{"formula": "Hf5ZrC4N2", "sg": "P3m1", "case": "neutral C-on-N antisite (site 1 of 2), 48-atom cell", "xc": "rVV10", "density of states within about 0.4 eV of the Fermi level [states/eV per atom]": 0.179}